DFT results

B2 IrTi by DFT-PBE (remark: without LO-TO splitting) -> highest zone-center phonon 178 cm-1